Calculated properties

- ringwoodite (Mg2O4Si): HSE06+BSE refractive index at 589 nm with excitons 1.765; vs expt.: Mg2O4Si (orthorhombic, Pnma): refractive index 1.65 (at 589 nm)
- trigonal BeO6Zn5 (space group No. 157): HSE06+BSE refractive index at 589 nm with excitons 2.079
- YTlSSe (space group P-6m2): HSE06+BSE refractive index at 589 nm with excitons 3.149
- La2InGaO6 (space group R-3): HSE06+BSE refractive index at 589 nm with excitons 2.189
- trigonal Al3AsP2 (space group No. 156), +1.5% axial strain along [1-100] at fixed cross-section: HSE06+BSE refractive index at 589 nm with excitons 3.231
- rhombohedral LaO6Ra2Sb (space group No. 148), +1.5% axial strain along [11-20] at fixed cross-section: HSE06+BSE refractive index at 589 nm with excitons 2.131
- hexagonal Lu2O2S (space group No. 194): HSE06+BSE refractive index at 589 nm with excitons 2.318
- tetragonal NbO3Tl (space group No. 99): evGW0+BSE refractive index at 589 nm with excitons 2.345